Calculated properties

According to r²SCAN, a Ga atom (bonded to 4 O at 1.82 to 1.89 Å) (the 2nd highest in coupling of 3 such) in amorphous InGaZnO4 generated with a cooling rate of 270 K/ps (quenched structure 6, no defects) (remark: such values missed their lab check; a learned potential made the glass) has a quadrupole coupling C_Q of ⁷¹Ga of 18.6 MHz and a field-gradient asymmetry η of 0.60.